Calculated properties

A sheet of HfZrS4 was studied in DFT-PBEsol, where its theoretical energy gap equals 1.01 eV.